First-principles data

[DFT-HSE06] tetragonal ordered ZrCuGe₀.₅Si₀.₅Sb (space group #115), neutral Zr antisite on the Ge site, simulation box of 32 atoms: electronic density of states near the Fermi level (within about 0.4 eV) = 0.311 states/eV per atom
[DFT-PBEsol] (001) tetragonal TiPtAu surface (space group #129), film 8.5 angstroms in thickness: γ_surf = 1.93 J m-2
[PET-OMAD-S (machine-learned potential)] Ti2As (space group P31m), neutral Ti vacancy (12-fold site), 54-atom cell, As-rich: defect formation enthalpy ΔHf = -0.02 eV
[DFT-r2SCAN] triclinic Ba₂CoNiGa₄ (space group #2): calculated density = 6.391 g/cc, mean nearest-neighbor separation = 2.633 Å, a = 6.369 Å, b lattice parameter = 8.164 Å, cell length c = 8.174 Å, average distance from Ni to its 6 nearest neighbors = 2.477 Å
[DFT-r2SCAN] tetragonal BaLaSb (space group #139): a = 5.002 Å, cell length c = 18.54 Å
[SOGGA] rhombohedral trithorium tetranitride (space group #166), neutral Th vacancy (6-fold site), simulation box of 28 atoms (remark: doubtful): total magnetic moment per cell = 0.219 Bohr magnetons, maximum local spin moment = 0.017 Bohr magnetons
[DFT (LDA)] HgGeSe (space group Pmn21), (110) surface, 16.6 Å film (remark: doubtful): work function φ = 4.80 eV
[DFT-HSE06] (110) cubic MgAu₂Sn surface (space group #225), film 4.8 angstroms in thickness (remark: doubtful: it includes the strain energy of another functional's geometry): γ_surf = 0.56 J m-2
[DFT (LDA)] rhombohedral Pd₃C (space group #167): electronic density of states near the Fermi level (within about 0.4 eV) = 0.426 states/eV per atom
[DFT-PBEsol] (110) tetragonal TiRh₂Al₃ surface (space group #123), film 4.2 angstroms in thickness: γ_surf = 2.01 J m-2
[HSE12] tetragonal Mg₂Sc₂Ir₄B (space group #139), Al replacing Mg, site fraction 1/8: electronic density of states near the Fermi level (within about 0.4 eV) = 0.177 states/eV per atom
[DFT-PBEsol] Ba2PdZn4Ge3 (space group C222), Al substituting for Zn (site 3 of 3), 1 in 12: electronic density of states near the Fermi level (within about 0.4 eV) = 0.308 states/eV per atom
[MS-B86bl] tetragonal SrScSb (space group #129), neutral Sr vacancy, 24-atom supercell, referenced to the pure elements (remark: doubtful: it includes the strain energy of another functional's geometry): defect formation enthalpy ΔHf = 1.50 eV
[DFT-r2SCAN] ScTiAl6 (space group P4/mmm), Cd substituting for Al (next to 8 Al, 2 Sc and 2 Ti), 1 in 24: substitution energy = 0.49 eV
[r²SCAN+D3(BJ)] monoclinic HfTeSe₄ (space group #12), ultrathin sheet, 3L: VBM depth below vacuum = 5.60 eV
[DFT-r2SCAN] La2Zr2O7 (space group Fd-3m), Sc substituting for La, 1 in 8: substitution energy = 0.73 eV